Calculated properties

In5GaP2Sb4 [Pmm2], neutral Ga_i, 24-atom cell, from the pure elements
functional: rMS-RPBEl
remark: doubtful: it includes the strain energy of another functional's geometry
E_form: 1.26 eV

Mg5Au6Ga [C2/m], neutral V_Mg (next to 8 Au and 6 Mg), 24-atom cell, from the pure elements
functional: GGA-PBEsol
remark: doubtful
E_form: 1.72 eV